| crystal | symmetry | method | perceptual lightness L* | a* coordinate in CIELAB color space | b* (CIELAB color) | CIELAB chroma |
|---|---|---|---|---|---|---|
| perovskite-type ErRh3B | - | r2SCAN | 79 | 3 | -7 | 8 |
| orthorhombic Ca2ZnGa | Amm2 | r2SCAN | 80 | 9 | 1 | 9 |
| rhombohedral LaYPd4Sn2 | R-3m | r2SCAN | 70 | 4 | 11 | 12 |
| tetragonal Sr5MgIn4 | P4/mmm | r2SCAN | 82 | 0.00 | 1 | 1 |
| Hg2In2ClF | Pmc21 | r²SCAN+rVV10 | 75 | 1 | -1 | 1 |
| CaNi2Sb2 | I4/mmm | r2SCAN | 75 | -4 | 13 | 14 |
| La3YCu2 | Pmc21 | r2SCAN | 84 | -3 | 6 | 7 |
| tetragonal MgHf12In3 | P4/mmm | r2SCAN | 81 | 0.00 | 5 | 5 |